1. (C4H6O4)(CH4N2S)2 (No. 2): r²SCAN+rVV10 theoretical least direct gap 2.73 eV
2. Sc6AsS5 (No. 12): r²SCAN resistivity times mean free path along worst axis 12.7 ×10⁻¹⁶ Ω m²
3. Ra3CoTa2O9 (No. 164): HSE06 theoretical least direct gap 4.24 eV, theoretical band gap with spin-orbit coupling 4.00 eV
4. K3I2Br (No. 164): r²SCAN+rVV10 shifted to the HSE06 gap refractive index at long wavelengths 1.69, electronic permittivity 2.87, refractive index at 589 nm 1.73, birefringence at long wavelengths 0.002, birefringence at 589 nm 0.003, Abbe number 30
5. BaMgPdSn2 (No. 119): r²SCAN resistivity times mean free path along worst axis 19.7 ×10⁻¹⁶ Ω m²
6. AgCrO4 (No. 12): r²SCAN+rVV10 electron density of states mass 7.8 m_e, effective density of conduction states at 300 K 5.5e+20 per cm³, distance to the next conduction band of its spin 0.00 eV, hole mass 6.4 m_e, hole density of states mass 5.5 m_e, effective density of valence states at 300 K 3.2e+20 per cm³
7. Zr3NiPd2Zn3 (No. 189): r²SCAN mean Bader basin volume (Zr) 14.4 Å³, mean Bader basin volume (Ni) 15.7 Å³, mean Bader basin volume (Pd) 22.2 Å³, mean Bader basin volume (Zn) 15.6 Å³
8. Ni2PdGe2 (No. 71): r²SCAN width of hyperbolic range 0.00 eV, mean interband ε2 from 800 to 2500 nm 27
9. AgAuSn (No. 166): r²SCAN volume 21.7 Å³ per atom
10. V4MoMn (P4/mmm): r²SCAN colour CIELAB (L*) 81, colour CIELAB (a*) 0.00, colour CIELAB (b*) 4, colour CIELAB (C*) 4
11. CaMg5Rh2 (No. 71): r²SCAN field gradient Vzz (Ca) 3.68 ×10²¹ V/m², field gradient's asymmetry (Ca) 0.06, quadrupole coupling size (Ca) 3.63 MHz, highest NQR line (Ca) 0.777 MHz, field gradient Vzz (Rh) -0.58 ×10²¹ V/m², field gradient's asymmetry (Rh) 0.06
12. NiIrSn4 (No. 123): r²SCAN mean interband ε2 from 800 to 2500 nm 28